| compound | case | theory | remark | result |
|---|---|---|---|---|
| zinc blende gallium monophosphide | As$_{\mathrm{Ga}}$ defect | r2SCAN with HSE06 band edges | - | highest stable charge 2 e; lowest stable charge -1 e |
| ferroelectric lithium metatantalate | Ru$_{\mathrm{Li}}$ defect | DD-RSH-CAM | a further charge may be stable; the carriers may be the host's own; a charge may not be stable | highest stable charge 5 e |